Q: What does HSE06 give for Cu substituting for Ru (site 2 of 2) in 6H-BaRuO3 (P63/mmc) (1 in 6) (remark: doubtful: the cells may be in different spin or electronic states, so their differences needn't come from the stated change)?
A: The ΔE_sub is -1.62 eV.

Q: What does HSE06 give for a lutetium-on-tin substitution in pyrite-type O2Sn (#205) (1 in 8) (remark: doubtful: it includes the strain energy of another functional's geometry)?
A: The ΔE_sub is -2.41 eV.